Calculated properties

Compound	Space group	Case	Theory	r_min(Pt–Al), charge state q = -5 [Å]	Displacement of Pt from the lattice site in charge state -5 [Å]
α-Al2O3	R-3c	Pt on Al's site	DFT (r2SCAN)	2.29	1.15